{"compound": "amorphous Co65Ti35 (a-Co65Ti35)", "system": "melt-quenched, begun with parallel moments, atoms at rest, two spin channels in parallel", "method": "r²SCAN + Kubo-Greenwood on PBEsol geometries", "remark": "the same calculation in PBEsol missed its lab check on glasses; spin mixing could raise it; some moments ended antiparallel, which may not be the lowest order; this functional tends to overestimate metals' moments; a learned potential made the glass", "residual resistivity [μΩ cm]": 168}
{"compound": "titanium nitride", "space_group": "Fm-3m", "system": "random distribution of Cu on the Ti sublattice, 2.9 per 100 lattice sites, or 6% of the Ti sites, atoms at rest, averaged over directions", "method": "PBEsol + Kubo-Greenwood", "residual resistivity [μΩ cm]": 22.5, "residual resistivity per defect concentration [μΩ cm per % of sites]": 7.8}
{"compound": "NiAl", "space_group": "Pm-3m", "system": "randomly placed Ar atoms on Al sites, 6.1 per 100 lattice sites, or 12% of the Al sites, atoms at rest, averaged over directions", "method": "PBEsol + Kubo-Greenwood", "remark": "the lattice partly rebuilt itself on relaxing; a cell changed shape, which a film might not allow", "residual resistivity [μΩ cm]": 71.9, "residual resistivity per defect concentration [μΩ cm per % of sites]": 12}
{"compound": "cobalt disilicide", "space_group": "Fm-3m", "system": "random distribution of Co on the Si sublattice, 5.8 per 100 lattice sites, or 9% of the Si sites, begun with parallel moments, atoms at rest, averaged over directions, two spin channels in parallel", "method": "r²SCAN + Kubo-Greenwood on PBEsol geometries", "remark": "spin mixing could raise it; this functional tends to overestimate metals' moments", "residual resistivity [μΩ cm]": 101, "residual resistivity per defect concentration [μΩ cm per % of sites]": 17}